Simulation summary

| Compound | Space group | Theory | Work function φ [eV] |
|---|---|---|---|
| La$_{2}$Sb(001) | I4/mmm, tetragonal | GGA-PBE | 2.41 |